PBEsol gives the Cu3SbTe4(010) surface (Pmn2_1, orthorhombic) (thickness t = 14.6 Å) a density of states N(E) averaged over approximately E_F ± 0.2 eV of 0.514 states/eV per atom.
HISS predicts that the CuAg9(110) surface (P4/m, tetragonal) (thickness t = 4.5 Å) (remark: doubtful: the k-mesh, or the interpolation on it, may be too coarse) has a density of states N(E) averaged over approximately E_F ± 0.2 eV of 0.197 states/eV per atom.
TASK predicts that the (100) surface of SrPdNiSb2 (P4/nmm) (9.0 Å film) has a workfunction of 3.50 eV.
HSE06 predicts that Ga substituting for Sn (next to 6 S) in WSnS3Se (Pmm2) (12.5% Ga) has a density of states N(E) averaged over approximately E_F ± 0.4 eV of 0.285 states/eV per atom.
HSE06 predicts that Tl at the Hg position in HgK2Cs2Sb2 (R-3m, rhombohedral) (1/4 substitution) has a computed widest band gap in the vicinity of the Fermi level of 0.824 eV, a cell spin magnetic moment of 1 Bohr magnetons and a maximum site-projected spin moment of 0.039 Bohr magnetons.
r²SCAN+SOC gives Sr at the Ba position in SnIn4Zn3Ba2 (P-4m2, tetragonal) (25% Sr doping) (remark: doubtful: the k-mesh, or the interpolation on it, may be too coarse) a density of states N(E) averaged over approximately E_F ± 0.4 eV of 0.329 states/eV per atom.
r2SCAN predicts that a neutral Ni monovacancy in Al3Ni2Ru (P-3m1, trigonal) (pure-element reservoirs, 36-atom supercell) has a formation energy of 1.11 eV.
r2SCAN predicts that Ag2GeTe3 (Imm2, orthorhombic) has a cell volume per atom of 31.4 Å3/atom.
r²SCAN+SOC gives the MoHfGe(001) surface (Pnma, orthorhombic) (thickness t = 12.4 Å) a workfunction of 4.36 eV.
N12 predicts that W at the Mo position (next to 6 Se) in a sheet of Mo2NbSe4Te2 (1/6 substitution) (remark: doubtful: the cells may differ in a second way, such as a distortion that only some of them made, so their differences needn't come from the stated change) has a workfunction of 4.91 eV.
r2SCAN predicts that the SnPd2Ti2(0001) surface (R-3m, rhombohedral) (thickness t = 14.2 Å) has a density of states N(E) averaged over approximately E_F ± 0.2 eV of 0.549 states/eV per atom, a spin polarization P close to the Fermi level of 47.00 % and a maximum site-projected spin moment of 0.910 Bohr magnetons.
WC gives ferroelectric lithium niobate (R3c, rhombohedral) a computed widest band gap in the vicinity of the Fermi level of 3.457 eV and a computed energy gap between occupied and unoccupied states of 3.457 eV. In experiments on it, the optical gap is 3.81 eV (powder, direct allowed Tauc fit, UV-Visible Tauc plot).
LDA predicts that a neutral Ru-on-Al antisite (11-fold site) in TiRuAl5 (P4/mmm) (28-atom cell) has a density of states N(E) averaged over approximately E_F ± 0.4 eV of 0.483 states/eV per atom.
HSE06 gives a neutral Mg monovacancy (site 2 of 2) in magnesium chromate (C2/m, monoclinic) (pure-element reservoirs, 24-atom supercell) a formation energy of 9.85 eV.
LDA predicts that a thin (010)-oriented layer of ordered InP0.8Sb0.2 (slab thickness ca. 11 Å, Miller indices {110} referred to the underlying cubic lattice) has a computed minimum direct band gap of 0.356 eV.
PBEsol predicts that a thin (110)-oriented layer of AlAu2 (thickness ≈ 10 Å, Ag substituted for the outermost Au) has a workfunction of 4.47 eV.
r2SCAN gives ordered BeSe0.25Te0.75 (P-4m2, tetragonal) a computed widest band gap in the vicinity of the Fermi level of 2.306 eV and a computed energy gap between occupied and unoccupied states of 2.306 eV.
HSE06 predicts that Nb substituting for Ca in CaAl2O4 (P21/m) (1 in 4) has a computed widest band gap in the vicinity of the Fermi level of 3.606 eV, a computed energy gap between occupied and unoccupied states of 1.675 eV, a cell spin magnetic moment of 1 Bohr magnetons and a maximum site-projected spin moment of 0.604 Bohr magnetons.
LDA predicts that HfZrSe10 (Amm2) has a mixing enthalpy with respect to Cmcm ZrSe5 and Cmcm HfSe5 of 0.056 meV atom⁻¹.
HSE06 predicts that the ZrHf4C2N3(100) surface (C2/m, monoclinic) (thickness t = 18.6 Å) has a workfunction of 3.78 eV.
HSE12s gives the PdBaGe3(100) surface (I4mm, tetragonal) (thickness t = 4.5 Å) (remark: doubtful: it includes the strain energy of another functional's geometry) a surface formation energy of 0.74 J/m².
HISS predicts that GaV2C (P6_3/mmc, hexagonal) has a density of states N(E) averaged over approximately E_F ± 0.4 eV of 0.392 states/eV per atom.
r2SCAN gives neutral antisite Pt on the Rh sublattice in Pt4RhTa5 (P4/mmm, tetragonal) (40-atom supercell) an average displacement of first-nearest-neighbor atoms away from the defect site of 0.017 angstrom and a max. displacement of host atoms of 0.028 angstrom.
PBEsol gives Co at the Ni position (9-fold site) in a sheet of Ni2TaTe3 (1/12 substitution) a substitution energy E_sub of 0.38 eV.
HSEsol+SOC gives a 2D slab of Sr2TeBr2 (R-3m, rhombohedral) (thickness of 2 layers) (remark: doubtful: the result may owe much to the strain of another method's geometry) a computed minimum direct band gap of 3.755 eV.
r²SCAN+D4+SOC gives the (100) surface of BaGa (I4/mmm) (3.7 Å film) a density of states N(E) averaged over approximately E_F ± 0.2 eV of 1.205 states/eV per atom.
HSE06 gives the Sn2Pb3Se2Te3(100) surface (C2/m, monoclinic) (thickness t = 12.7 Å) (remark: doubtful: it includes the strain energy of another functional's geometry) a surface formation energy of 0.31 J/m².
SCAN+rVV10 gives a neutral Sc vacancy (14-fold site) in Sc4CSb2 (I4/mmm) (35-atom cell, from the pure elements) (remark: doubtful: it includes the strain energy of another functional's geometry) a formation energy of 1.92 eV.
HSE06 gives the Zn3Pd2Sc3(10-10) surface (P-62m, hexagonal) (thickness t = 11.9 Å) a density of states N(E) averaged over approximately E_F ± 0.2 eV of 0.643 states/eV per atom.
rVV10 gives Pt3VTe8 (P-3m1, trigonal) a density of states N(E) averaged over approximately E_F ± 0.4 eV of 0.532 states/eV per atom, a spin polarization P close to the Fermi level of 39.60 % and a maximum site-projected spin moment of 1.918 Bohr magnetons.
r²SCAN+rVV10 predicts that Pb at the Ag position in AgPdY2 (Fm-3m, cubic) (12.5% Pb doping) has a density of states N(E) averaged over approximately E_F ± 0.4 eV of 0.611 states/eV per atom.
r2SCAN predicts that the ordered GaP0.6As0.4(010) surface (Cm, monoclinic) (thickness t = 3.9 Å) has a surface formation energy of 0.64 J/m².